DFT results

Within vdW-DF2, a (100) film of Y2Pd2In (about 8 Å thick, with Ge for the outermost Pd) is found to have a density of states within about 0.2 eV of the Fermi energy of 0.633 states/eV per atom.
A (1 1 0) slab of cubic InNbTi2 (Fm-3m) (9.2 Å film) was studied in MS-PBEl, where its density of states within about 0.2 eV of the Fermi energy equals 1.150 states/eV per atom.
rhombohedral MoBaF6 (R-3) was studied in BEEF-vdW, where its density of states within about 0.2 eV of the Fermi energy equals 0.944 states/eV per atom, its spin polarization P close to the Fermi level equals 100 % and its highest spin magnetic moment among all atomic sites equals 1.720 μ_B.
Within DFT-HSE06, a (0 0 1) slab of orthorhombic Al2CuAu6 (Fmmm) (6.2 Å film) (remark: doubtful) is found to have a density of states within about 0.2 eV of the Fermi energy of 0.274 states/eV per atom.
SrNi2Si2 (I4/mmm) was studied in DFT-r2SCAN, where its density of states within about 0.2 eV of the Fermi energy equals 0.560 states/eV per atom.
A (1 0 1) slab of tetragonal ZnSc4 (I4/mmm) (6.4 Å film) was studied in DFT-r2SCAN, where its density of states within about 0.2 eV of the Fermi energy equals 1.581 states/eV per atom.
Within DFT-r2SCAN, a (1 0 0) slab of tetragonal NiPdPtFe (I-4m2) (5.7 Å film) is found to have a density of states within about 0.2 eV of the Fermi energy of 0.873 states/eV per atom and a highest spin magnetic moment among all atomic sites of 3.443 μ_B.
Within r2SCAN+rVV10, a (11-20) slab of rhombohedral AlAg3 (R-3m) (7.2 Å film) is found to have a density of states within about 0.2 eV of the Fermi energy of 0.254 states/eV per atom.
Within DFT (LDA), tetragonal AgSO4 (I-4) is found to have a density of states within about 0.2 eV of the Fermi energy of 0.613 states/eV per atom, a G_VRH of 21.26 GPa, a polycrystalline Young's modulus (Hill) of 52.79 GPa, a C11 of 98.20 GPa, a C12 of 3.44 GPa and a C13 of 27.18 GPa.
A (0 0 1) slab of tetragonal CuAu2 (I4/mmm) (17.2 Å film) was studied in DFT-r2SCAN (remark: doubtful), where its density of states within about 0.2 eV of the Fermi energy equals 0.251 states/eV per atom.
tetragonal PtIrW2 (P4/mmm) was studied in DFT-PBEsol, where its density of states within about 0.2 eV of the Fermi energy equals 0.572 states/eV per atom, its mean Fermi velocity ⟨v_F⟩ equals 5.015 10⁵ m/s, its G_VRH equals 188.9 GPa, its polycrystalline Young's modulus (Hill) equals 479.0 GPa, its C11 equals 712.8 GPa and its C12 equals 90.82 GPa.
Within r2SCAN+D3(BJ), a (0 1 0) slab of orthorhombic In2MgSr8 (Immm) (9.6 Å film) is found to have a density of states within about 0.2 eV of the Fermi energy of 0.773 states/eV per atom.
rhombohedral Au6BaGe (R-3m) was studied in DFT-PBEsol, where its density of states within about 0.2 eV of the Fermi energy equals 0.334 states/eV per atom, its G_VRH equals 15.45 GPa, its polycrystalline Young's modulus (Hill) equals 43.96 GPa, its C11 equals 148.6 GPa, its C12 equals 89.48 GPa and its C13 equals 68.54 GPa.
The (0001) surface of YHg3 (P63/mmc) (9.7 Å film) was studied in DFT-r2SCAN (remark: doubtful), where its density of states within about 0.2 eV of the Fermi energy equals 0.747 states/eV per atom.
Within DFT-PBEsol, a (11-20) slab of rhombohedral AgAu2PdCa4 (R-3m) (12.6 Å film) is found to have a density of states within about 0.2 eV of the Fermi energy of 0.650 states/eV per atom.
The (010) surface of LaAuZn2Si (Imm2) (12.7 Å film) was studied in r2SCAN+SOC, where its density of states within about 0.2 eV of the Fermi energy equals 0.405 states/eV per atom.